a Zn vacancy with added H near the interface of amorphous HfO2 on amorphous InGaZn4O7, 2.2 Å into the amorphous InGaZn4O7 from interface 1; DFT (r2SCAN) (remark: one site in one model; the defect moves or rebonds away from this site; includes a wider rearrangement of the stack; a lower state of another sort isn't counted; the passivant doesn't stay bonded at the defect; not checked against measurements); binding energy versus interstitial H 5.8 Å into amorphous InGaZn₄O₇, positive if bound, p-type limit with EF at the a-InGaZn₄O₇ VBM: 0.78 eV